Computed values

tetragonal SiO2 in I-4m2, No. 119, -0.75% biaxial strain in the (100) plane
functional: GGA-PBEsol
electron band mass: 0.64 mₑ
lab value: SiO2 (amorphous): electron mass = 0.5 m_e (film, tunnelling effective mass, thermally grown thin oxide, Fowler-Nordheim tunnelling)

ZnSn3O4, two-dimensional crystal, on the lattice of CdSn3O4
functional: HSE
remark: doubtful
electron affinity χ: 2.3 eV

SnSb2Te4, two-dimensional crystal
functional: GGA-PBEsol
remark: without LO-TO splitting
top zone-centre optical mode: 170 cm-1

trigonal TiSnS4 in P3m1, No. 156
functional: DFT-LDA
remark: doubtful: the gap is so narrow that the bands may be inverted
directionally averaged hole effective mass (harmonic mean): 0.700 mₑ